Calculated properties

With PBE+D4, we obtain for In2GaAs3 [No. 119] (+2.4% (001) biaxial strain, out-of-plane dimension fixed) an E_strained − E_unstrained of 11.67 meV/atom and a mean in-plane stress σ_∥ (positive = tensile) of 2.734 GPa.
Calculations on a sheet of GeSc2Se4 (+1.5% biaxial strain in its plane) with r²SCAN+rVV10 yield an E_strained − E_unstrained of 3.556 meV/atom and an average in-plane stress σ_2D (+ tensile, − compressive) of 2.214 N/m.